Compound, Symmetry, Method, Remark, Result
AgCNO, #63, r2SCAN+rVV10, no self-trapped carrier was found, hole self-trapping energy 0.00 eV
OsSbTe, #14, r2SCAN meta-GGA, no self-trapped carrier was found, hole self-trapping energy 0.00 eV
MgZnS2, P-4m2, r2SCAN+rVV10, no self-trapped carrier was found, hole self-trapping energy 0.00 eV
RbNd2AgS4, #63, r2SCAN+rVV10, no self-trapped carrier was found, hole self-trapping energy 0.00 eV
Ag2GaBS4, I-4, r2SCAN meta-GGA, no self-trapped carrier was found, hole self-trapping energy 0.00 eV
Zn2SnSiN4, Pmn21, r2SCAN meta-GGA, no self-trapped carrier was found, hole self-trapping energy 0.00 eV
Ag(C4H6N2S)(NO3), P21/c, r2SCAN+rVV10, -, hole self-trapping energy 0.81 eV; hole polaron level above the VBM 1.75 eV
TiSi2O6, #5, r2SCAN meta-GGA, -, hole self-trapping energy 0.518 eV; hole polaron level above the VBM 1.61 eV
CsYSe4, #125, r2SCAN meta-GGA, no self-trapped carrier was found, hole self-trapping energy 0.00 eV
ordered Mg0.25Cd0.75Se, #215, r2SCAN+rVV10, no self-trapped carrier was found, hole self-trapping energy 0.00 eV
SrZnSe2, #122, r2SCAN+rVV10, no self-trapped carrier was found, hole self-trapping energy 0.00 eV
CuZn2InSe4, I-4, r2SCAN meta-GGA, no self-trapped carrier was found, hole self-trapping energy 0.00 eV
ordered CuIn0.5Al0.5Se2, #82, r2SCAN meta-GGA, no self-trapped carrier was found, hole self-trapping energy 0.00 eV
LiSnCl3, #148, r2SCAN+rVV10, -, hole self-trapping energy 1.154 eV; hole polaron level above the VBM 2.59 eV